DFT results

| compound | symmetry | system | method | remark | result |
|---|---|---|---|---|---|
| Mg2Zn3S4Se | Cm, monoclinic | neutral Zn vacancy (next to 4 S), 30-site supercell | SCAN | doubtful: the moment doesn't fit the electron count, so bands are partly filled on this k-mesh | calculated widest gap near the Fermi level 2.725 eV; calculated gap between filled and empty levels 0.000 eV |
| Y2Cu2GeSn | P3m1 | (11-20) surface, 8.7 Å film | r2SCAN+SOC | doubtful: it includes the strain energy of another functional's geometry | surface energy 1.45 J/m² |
| PdTe2 | P-3m1 | S substituting for Te, 1 in 36 | DFT-r2SCAN | - | mean distance from the doped site to its 3 nearest neighbours 2.499 Å; change in volume per atom -0.643 % |
| Mg2Zn3S3Te2 | R3m, rhombohedral | - | DFT-PBEsol | - | bulk modulus 56 GPa |
| GaSiO3 | P-31m, trigonal | - | DFT-PBEsol | - | elastic Debye temperature 618.5 K |
| α-Cu3V2O8 | P-1 | (001) surface, 12.1 Å film | DFT-PBEsol | doubtful | work function 6.52 eV |
| Fe3Al2Ge | P63/mmc | Cu substituting for Fe, 1 in 18 | DFT-PBEsol | - | substitution energy 0.38 eV |
| BaAg2GaGe | P4/nmm, tetragonal | (100)-oriented surface, thickness t = 6.8 Å | DFT (LDA) | - | surface energy 1.07 J/m² |